Simulation summary

ordered Mg₀.₂Cd₀.₆Hg₀.₂Te in Cm was studied in PET-OMat-S (machine-learned potential), where its compression modulus equals 34 GPa.

The In_Mg defect (14-fold site) in Ca₂Mg₃Y in P4/mmm (1 of 12 replaced) was studied in PBEsol, where its substitution energy equals -1.09 eV.

Within AM05, the (100) surface plane of CaPtAl in P4/nmm (film 4.2 angstroms in thickness) (remark: doubtful) is found to have a near-Fermi-level density of states (DOS, window half-width ≈ 0.2 eV) of 0.613 states/eV per atom.

Within r2SCAN, Mg₄Te₃SO₁₆ in P4̄3m is found to have an effective mass of electrons of 0.79 m₀.

Within r2SCAN, AuSn in Pnma is found to have a near-Fermi-level density of states (DOS, window half-width ≈ 0.2 eV) of 0.439 states/eV per atom.

Within PBEsol, the V_Si⁰ defect (site 1 of 3) in Ca₂CoPt₃Si₄ in P4̄m2 (supercell size: 30 atoms) is found to have a near-Fermi-level density of states (DOS, window half-width ≈ 0.4 eV) of 0.521 states/eV per atom, a spin polarisation in the vicinity of the Fermi level of 5.07 % and a max. atomic spin moment ms of 0.461 μB.

The V_Nb⁰ defect in ordered TiTa₀.₅Nb₀.₅C₂ in Pmmm (supercell size: 32 atoms) was studied in r2SCAN, where its near-Fermi-level density of states (DOS, window half-width ≈ 0.4 eV) equals 0.255 states/eV per atom.

Within HSE06, the (010) surface plane of WCrO₄ in Cmmm (film 6.7 angstroms in thickness) (remark: not the ground state; doubtful: it includes the strain energy of another functional's geometry) is found to have a γ_surf of 0.85 J m⁻².

The (100) surface plane of Li₃UO₄ in I4/mmm (film 4.4 angstroms in thickness) was studied in r2SCAN, where its computed band-gap energy equals 1.17 eV.

A sheet of Y₂OBr₂ was studied in TASK, where its ionization energy equals 4.12 eV.

Within PBEsol, the Fe_Ir defect in D019 WIr₃ (1 of 18 replaced) is found to have a near-Fermi-level density of states (DOS, window half-width ≈ 0.4 eV) of 0.563 states/eV per atom, a spin polarisation in the vicinity of the Fermi level of 0.71 %, a total spin magnetic moment of the cell of 0.119 μB and a max. atomic spin moment ms of 0.160 μB.

Within r2SCAN, V6CrRu5 in Immm is found to have a Debye temperature from elastic constants of 492.4 K.